Simulation summary

Within WC, BaCaCoWO$_{6}$ (space group F-43m) (remark: doubtful: the cell and its end members may not have kept one structure) is found to have an energy of mixing from Ba2CoWO6 and Ca2CoWO6 in the Fm-3m structure of 16.17 meV/atom.